Computed values

r2SCAN predicts that CaFe$_{4}$Ga$_{8}$ (I4/mmm) has a ΔH$_{f}$ of -0.19 eV/atom.

r2SCAN gives Al$_{9}$Ca$_{2}$Ir$_{3}$ (Cmcm) an ε′(633 nm) of 3.8 and an Im(ε) at 633 nm of 7.0.

r2SCAN+rVV10 predicts that C2H6ClCuSe (P21/c) has a hole effective mass m$_{h}$* at 10° from [001] of 11 m₀, a m$_{h}$* (10° from a*) of 14 m₀ and a hole effective mass along b of 19 m₀.

r2SCAN+U predicts that Ba$_{2}$Co$_{4}$Nd$_{2}$O$_{11}$ (P2/m) has a second-order elastic constant C$_{11}$ of 243 GPa, a second-order elastic constant C$_{12}$ of 84.3 GPa, a second-order elastic constant C$_{13}$ of 81.7 GPa, a second-order elastic constant C$_{22}$ of 258 GPa, a second-order elastic constant C$_{23}$ of 120 GPa and a second-order elastic constant C$_{33}$ of 234 GPa.

r2SCAN gives BaCd$_{2}$Na$_{2}$Sn$_{2}$ (R$\bar{3}$m) an Im ε$_{inter}$ at ħω = 0.5 eV of 7.9, an Im ε$_{inter}$ at ħω = 0.75 eV of 5.6, an Im ε$_{inter}$ at ħω = 1 eV of 17, an Im ε$_{inter}$ at ħω = 1.25 eV of 14, an Im ε$_{inter}$ at ħω = 1.5 eV of 16 and an Im ε$_{inter}$ at ħω = 2 eV of 17.

r2SCAN predicts that CuLa$_{2}$NP (P2$_{1}$/m) has an Im ε$_{inter}$ at ħω = 0.5 eV of 19, an Im ε$_{inter}$ at ħω = 0.75 eV of 15, an Im ε$_{inter}$ at ħω = 1 eV of 16, an Im ε$_{inter}$ at ħω = 1.25 eV of 11, an Im ε$_{inter}$ at ħω = 1.5 eV of 6.7 and an Im ε$_{inter}$ at ħω = 2 eV of 7.2.

r2SCAN predicts that Al$_{2}$BaInMg (Imm2) has a smallest aluminum–aluminum separation d$_{min}$ of 2.78 angstrom, a nearest-neighbour bond length d(In–Al) of 2.80 angstrom, a nearest-neighbour bond length d(Mg–Al) of 2.82 angstrom and a nearest-neighbour bond length d(Ba–Al) of 3.59 angstrom.

r2SCAN predicts that vanadium metal (V) (Pmma) has an Im ε$_{inter}$ at ħω = 0.5 eV of 81, an Im ε$_{inter}$ at ħω = 0.75 eV of 48, an Im ε$_{inter}$ at ħω = 1 eV of 28, an Im ε$_{inter}$ at ħω = 1.25 eV of 21, an Im ε$_{inter}$ at ħω = 1.5 eV of 23 and an Im ε$_{inter}$ at ħω = 2 eV of 26.